Calculated properties

formula	symmetry	case	method	remark	result
Ru	Fm-3m	in compression along [100], other stresses relaxed	DFT (r2SCAN)	run without spin, though a magnetic state lies lower at the highest stress; past the first instability in r2SCAN	strain energy (at 10% compressive strain) 173.4 meV/atom; strain energy (at 12% compressive strain) 253.5 meV/atom; strain energy (at 14% compressive strain) 343.2 meV/atom; strain energy (at 14.5% compressive strain) 368.4 meV/atom; strain energy (at 15% compressive strain) 390.1 meV/atom; strain energy (at 15.5% compressive strain) 413.5 meV/atom
amorphous InGaZnO4 surface model (OH coverage = 6.9 nm⁻²)	-	band of the O-H stretch of OH bonded to two Zn (one mode per cell) at the reacting site after the step O-H* + O-AlMe2* → (O)2AlMe* + CH4 (earlier: AlMe3 monomer binds at O-H and loses Me as CH4), 1.2 nm² supercell	r2SCAN+rVV10	one small patch, and a learned potential made the glass; noisy force constants; the product may have lower forms	Cartesian force constant between the bond's two atoms (along the bond) 48.0 eV/Å²
am-Ga2O3	-	O atom (neighbours Ga at 1.86 Å (which has 4 O), Ga at 1.91 Å (4 O), Ga at 2.06 Å (4 O); 5.71 Å from the defect) at an O vacancy holding one H (charge 0; as H on metal; the missing O was bonded to 3 Ga; nearest metals Ga at 1.5 Å, Ga at 2.0 Å, Ga at 3.0 Å, Ga at 3.2 Å and Ga at 3.3 Å)	HSE06 on r2SCAN geometries	not checked against measurements; a learned potential made the glass; this form is never the stable one in HSE06	isotropic ¹⁷O hyperfine coupling -191 MHz; principal ¹⁷O hyperfine value (smallest in size) -178 MHz; principal ¹⁷O hyperfine value (middle in size) -179 MHz; principal ¹⁷O hyperfine value (largest in size) -218 MHz
initially bare W(110), then modified (added Cl: 3.5 per nm²)	-	recoil ejection of WCl from the surface, kick along the outward normal to the group WCl as a whole with ligands that it shared with its neighbours, which has 10 W-W and 2 Cl-W bonds to the surface and whose W lies 1.91 Å below the highest atom, 0.85 nm² cell at 0 K, one trajectory after a recoil of 12.74 eV	r2SCAN molecular dynamics	-	kinetic energy of the WCl along the normal (at 159.84 fs) 1.72 eV; kinetic energy of the WCl along the normal (at 208.24 fs) 1.07 eV; kinetic energy of the WCl along the normal (at 261.83 fs) 0.81 eV
gas-phase abstraction Ni(Me-amd)2 + H → Ni(CH3NC(CH2)NCH3)(Me-amd) + H2	-	Me-amd: N,N'-dimethylacetamidinate	PBE0-D3(BJ)//ωB97X-D3(BJ)	the same calculation in ωB97M-V missed its lab check on transition metals' reaction enthalpies	reaction enthalpy at 298 K -28.4 kJ/mol
4H-SiC	P63mc	Sc on Si's site next to interstitial C, on the quasi-cubic site of Si, net spin 1 μB at charge 0 and 0 μB at charge -1, in a metastable form at charge -1	hybrid DFT (HSE06)	such energies were too low in their lab check	vertical emission energy if radiative (electron capture at charge 0) 0.53 eV; vertical photoionization energy (electron release from charge -1) 1.68 eV; vertical emission energy if radiative (hole capture at charge -1) 1.46 eV; vertical photoionization energy (hole release from charge 0) 2.61 eV
interstitial hydrogen in amorphous indium silicon oxide (In:Si = 5:1)	-	sample-averaged	DFT (r2SCAN)	a learned potential made the glass; not checked against measurements; the RPA puts such levels lower in energy; some of its traps are shallow in r2SCAN, and may ionise in a larger cell	transition level below conduction band (+1/-1, between each charge's most stable site) -0.72 eV
MgO	-	nitrogen-gallium pair (N(O)–Ga(Mg)), charge -1, spin 1/2, about C4v symmetry, nucleus: O with 5 Mg at 2.02 to 2.11 Å and 1 Ga at 2.22 Å, 2.22 Å from the atom with the most spin, mean of 4 alike	PBEsol on HSE06 geometries	this charge is never the stable one	isotropic ¹⁷O hyperfine coupling a -91.9 MHz; axial ¹⁷O hyperfine coupling b (A∥ = a + 2b) -7.15 MHz; quadrupole coupling eQVzz/h of ¹⁷O -0.95 MHz; net spin on the atom (in its Voronoi cell) 0.057 electrons